First-principles data

Ta3V2S8 in C2/m, monoclinic
functional: PET-OMat-S (machine-learned potential)
remark: doubtful: the cell and its end members may not have kept one structure
energy relative to the composition-weighted average of V5S8 and Ta5S8 in their C2/m forms: 1.543 meV atom⁻¹